Simulation summary

## ZrTaTi$_{2}$V$_{2}$Ru$_{2}$ in P$\bar{4}$m2, no. 115
PET-OMat-S (machine-learned potential) results
Hill-averaged shear modulus G$_{H}$: 56.84 GPa
Hill-averaged Young's modulus: 151.2 GPa
elastic stiffness constant C$_{11}$: 223.4 GPa
elastic stiffness constant C$_{12}$: 121.0 GPa
elastic stiffness constant C$_{13}$: 103.9 GPa
elastic stiffness constant C$_{33}$: 231.5 GPa

## Nb2Fe3Ni4 in C2/m
SevenNet-l3i5 (machine-learned potential) results
Hill-averaged shear modulus G$_{H}$: 43.08 GPa
Hill-averaged Young's modulus: 118.7 GPa
Hill-averaged Poisson ratio: 0.378
longitudinal sound velocity v$_{l}$ (polycrystalline): 5.031 km s⁻¹
transverse elastic wave velocity in the polycrystal: 2.231 km s⁻¹
θ$_{D}$ from elastic constants: 322.6 K

## Cd3HgSe4 in R3m
PET-MAD-S 1.6 (machine-learned potential) results
Hill-averaged shear modulus G$_{H}$: 14.45 GPa
Hill-averaged Young's modulus: 39.39 GPa
elastic stiffness constant C$_{11}$: 71.83 GPa
elastic stiffness constant C$_{12}$: 38.12 GPa
elastic stiffness constant C$_{13}$: 33.63 GPa
elastic stiffness constant C$_{33}$: 76.14 GPa

## MgHgZn$_{3}$Te$_{5}$ in Imm2, no. 44
PET-MAD-S 1.6 (machine-learned potential) results
Hill-averaged shear modulus G$_{H}$: 19.16 GPa
Hill-averaged Young's modulus: 50.02 GPa
Hill-averaged Poisson ratio: 0.305
longitudinal sound velocity v$_{l}$ (polycrystalline): 3.461 km s⁻¹
transverse elastic wave velocity in the polycrystal: 1.832 km s⁻¹
θ$_{D}$ from elastic constants: 194.5 K

## AlTaNi$_{2}$ in P4/mmm, no. 123
PET-OMat-S (machine-learned potential) results
Hill-averaged shear modulus G$_{H}$: 75.87 GPa
Hill-averaged Young's modulus: 199.6 GPa
elastic stiffness constant C$_{11}$: 247.1 GPa
elastic stiffness constant C$_{12}$: 154.3 GPa
elastic stiffness constant C$_{13}$: 144.7 GPa
elastic stiffness constant C$_{33}$: 240.8 GPa

## Pt$_{3}$BiSb$_{2}$ in Cmcm, no. 63
MACE-MPA-0 (machine-learned potential) results
Hill-averaged shear modulus G$_{H}$: 32.08 GPa
Hill-averaged Young's modulus: 88.21 GPa
Hill-averaged Poisson ratio: 0.375
longitudinal sound velocity v$_{l}$ (polycrystalline): 3.515 km s⁻¹
transverse elastic wave velocity in the polycrystal: 1.573 km s⁻¹
θ$_{D}$ from elastic constants: 188.1 K

## Ti$_{2}$Ir$_{3}$Ni$_{2}$Al$_{3}$ in P4mm, no. 99
PET-OMat-S (machine-learned potential) results
Hill-averaged shear modulus G$_{H}$: 81.73 GPa
Hill-averaged Young's modulus: 215.1 GPa
elastic stiffness constant C$_{11}$: 306.0 GPa
elastic stiffness constant C$_{12}$: 128.2 GPa
elastic stiffness constant C$_{13}$: 155.7 GPa
elastic stiffness constant C$_{33}$: 261.6 GPa

## Ba$_{3}$SiS in Imma, no. 74
MACE-MPA-0+D3(BJ) (machine-learned potential) results
Hill-averaged shear modulus G$_{H}$: 8.23 GPa
Hill-averaged Young's modulus: 22.72 GPa
Hill-averaged Poisson ratio: 0.380
longitudinal sound velocity v$_{l}$ (polycrystalline): 3.264 km s⁻¹
transverse elastic wave velocity in the polycrystal: 1.435 km s⁻¹
θ$_{D}$ from elastic constants: 141.9 K